Simulation summary

N4Y3Zr2 (No. 164) by GGA-PBEsol -> D(E) averaged from about 0.4 eV below to about 0.4 eV above EF 0.390 states/eV per atom
MgNi2Sb (Fm-3m), (110) surface, 10.8 Å film by HSE -> calculated E_gap 0.00 eV
CrRuTa2 (No. 225), neutral Ru antisite on the Ta site, supercell size: 32 atoms by GGA-PBEsol -> D(E) averaged from about 0.4 eV below to about 0.4 eV above EF 0.610 states/eV per atom
Fe4Pt2Pd3 (C2/m) by GGA-PBEsol -> volume 13.5 Å^3/atom